Computed values

zincblende gallium arsenide, Sb_{i} migration, singly positive by RPA+ on HSE06's orbitals => migration barrier (in all three dimensions) 0.90 eV
3C-silicon carbide, N_{i} migration, singly positive, unpaired electrons: 2 by HSE06 (remark: If the spin changes on the way, to 0 unpaired electrons, the barrier in r2SCAN could be as low as 1.42 eV; If the spin changes on the way, to 0 unpaired electrons, the barrier in HSE06 could be as low as 1.19 eV) => migration barrier (in all three dimensions) 2.71 eV
zincblende gallium phosphide, Sb_{i} migration, singly negative by HSE06 => migration barrier (in all three dimensions) 1.88 eV
SnGeTe2 [R3m], Sn migration by the vacancy mechanism, charge: 2, path: the easiest by HSE06 on a learned potential's paths => migration barrier 0.61 eV
Cu(AsF6)F [Imma, no. 74], copper vacancy hopping, ion charge: 2, path: the easiest by HSE06 on a learned potential's paths => migration barrier 1.34 eV
Pd(NO3)2 (palladium nitrate) [P21/c, no. 14], palladium vacancy hopping, ion charge: 2, path: the easiest by HSE06 on a learned potential's paths => migration barrier 1.50 eV
bulk 2H-tungsten diselenide, H_{i} migration, singly positive by CCSD(T) embedded in RPA+ (remark: The region's orbitals weren't clearly set apart from the rest in both structures, so the two regions may not be alike; The program warned of embedding_orbital_count_uncertain; this method missed its lab check) => migration barrier (within the (0 0 1) plane) 1.03 eV
Al2O3 [C2/m], In migration by the vacancy mechanism, θ-phase, on Al's site, paired with a vacancy of Al, charge -3 by HSE06 => migration barrier (along [0 1 0]) 2.62 eV
bixbyite scandium oxide, Co_{i} migration, triply positive by HSE06 (remark: r2SCAN's barrier changed by -0.30 eV from the smaller supercell to the larger, so it may not be converged in the cell's size; At the highest saddle the closed shell isn't the lowest electronic state; If the spin changes on the way, to 2 unpaired electrons, the barrier in r2SCAN in the smaller cell could be as low as 2.16 eV; If the spin changes on the way, to 4 unpaired electrons, the barrier in r2SCAN could be as low as 2.07 eV; If the spin changes on the way, to 4 unpaired electrons, the barrier in HSE06 could be as low as 1.94 eV) => migration barrier (in all three dimensions) 2.96 eV
monoclinic zirconia, As_{i} migration, singly negative by RPA+ on r2SCAN's orbitals (remark: this method missed its lab check) => migration barrier (within the (1 0 0) plane) 1.86 eV
X1-lanthanum oxyorthosilicate, lanthanum vacancy hopping, ion charge: 3, path: the easiest by r2SCAN on a learned potential's paths => migration barrier 2.20 eV
tetragonal strontium titanate, Hf_{i} migration, triply positive, unpaired electrons: 1 by r²SCAN => migration barrier (in all three dimensions) 2.60 eV
InGaZnO4, F migration by the interstitial mechanism, ordered crystalline, charge -1 by HSE06 (remark: this method missed its lab check) => migration barrier (along [0 1 0]) 1.02 eV
YF3 [Pnma], B migration by the interstitial mechanism, orthorhombic, charge +3 by HSE06 => migration barrier (along [0 1 0]) 1.32 eV
ZnTe, As migration by the interstitial mechanism, zinc-blende, charge -1 by RPA+ on HSE06's orbitals (remark: this method missed its lab check) => migration barrier (in all three dimensions) 0.40 eV
β-gallium oxide, As_{i} migration, net charge +5 by HSE06 (remark: r2SCAN's barrier changed by +0.31 eV from the smaller supercell to the larger, so it may not be converged in the cell's size; In r2SCAN a form with the displaced host atom further from the guest, or the host further rearranged, lies up to 0.4 eV below the lowest compact form) => migration barrier (along [0 0 1]) 1.37 eV
rocksalt magnesium oxide, interstitial vanadium diffusion, triply positive, unpaired electrons: 2 by r²SCAN (remark: In r2SCAN a form with the displaced host atom further from the guest, or the host further rearranged, lies up to 0.7 eV below the lowest compact form) => migration barrier (in all three dimensions) 0.75 eV
zincblende zinc sulfide, H_{i} migration, singly negative by RPA+ on HSE06's orbitals (remark: this method missed its lab check) => migration barrier (in all three dimensions) 1.07 eV
HfO2, N migration by the vacancy mechanism, monoclinic, on O's site, paired with a vacancy of O, charge +1 by RPA+ on r2SCAN's orbitals (remark: this method missed its lab check) => migration barrier (along [1 -1 0]) 2.35 eV
ordered zincblende In0.5Ga0.5As, K_{i} migration, singly positive by HSE06 => migration barrier (in all three dimensions) 1.03 eV
GeO2 [P3121], Ru migration by the interstitial mechanism, α-quartz, charge +1, unpaired electrons: 3 by r²SCAN => migration barrier (along [0 0 1]) 0.23 eV, upper bound on the migration barrier (in all three dimensions) 0.88 eV
bixbyite indium oxide, Pd_{i} migration, doubly positive, unpaired electrons: 2 by r²SCAN (remark: The lowest form's or the saddle's largest moves, in the smaller cell and then in HSE06, add up to over 0.8 Å, so HSE06's value is less sure; If the spin changes on the way, to 0 unpaired electrons, the barrier in r2SCAN could be as low as 1.35 eV; If the spin changes on the way, to 0 unpaired electrons, the barrier in HSE06 could be as low as 1.25 eV) => migration barrier (in all three dimensions) 1.64 eV
LaAlO3, Ag migration by the interstitial mechanism, rhombohedral, charge +2, unpaired electrons: 1 by r²SCAN (remark: this method missed its lab check) => migration barrier (in all three dimensions) 1.87 eV
bixbyite yttrium oxide, Va_{Y}-mediated Si_{Y} diffusion, doubly negative by r²SCAN => migration barrier (in all three dimensions) 2.80 eV, top of the highest hop in which the guest moves 2.23 eV
zincblende aluminum arsenide, Va_{As}-mediated Te_{As} diffusion, net charge 0 by r²SCAN => migration barrier (in all three dimensions) 2.57 eV, top of the highest hop in which the guest moves 2.32 eV
wurtzite zinc oxide, Fe_{i} migration, doubly positive, unpaired electrons: 4 by CCSD(T) embedded in RPA+ (remark: The program warned of embedding_open_shell_cut; this method missed its lab check) => migration barrier (within the (0 0 1) plane) 0.55 eV
wurtzite gallium nitride, As_{i} migration, triply positive by RPA+ on HSE06's orbitals (remark: this method missed its lab check) => migration barrier (within the (0 0 1) plane) 1.11 eV
strontium copper oxide SrCu2O2 [I41/amd, no. 141], Cu_{i} migration, ion charge: 1, path: the easiest by r2SCAN on a learned potential's paths => migration barrier 0.08 eV
diamond-cubic silicon, Mo_{i} migration, net charge 0 by CCSD(T) embedded in RPA+ (remark: At the highest saddle the closed shell isn't the lowest electronic state; If the spin changes on the way, to 2 unpaired electrons, the barrier in r2SCAN could be as low as 2.26 eV; If the spin changes on the way, to 2 unpaired electrons, the barrier in HSE06 could be as low as 2.20 eV; If the spin changes on the way, to 4 unpaired electrons, the barrier in r2SCAN in the smaller cell could be as low as 2.32 eV) => migration barrier (in all three dimensions) 2.69 eV
bulk 2H-molybdenum disulfide, Al_{i} migration, singly positive by HSE06 => migration barrier (within the (0 0 1) plane) 1.35 eV
zincblende zinc selenide, Sn_{i} migration, net charge 0 by RPA+ on r2SCAN's orbitals (remark: this method missed its lab check) => migration barrier (in all three dimensions) 0.52 eV
β-silicon nitride, Zn_{i} migration, doubly positive by r²SCAN (remark: The lowest form's or the saddle's largest moves, in the smaller cell and then in HSE06, add up to over 0.8 Å, so HSE06's value is less sure) => migration barrier (along [0 0 1]) 0.03 eV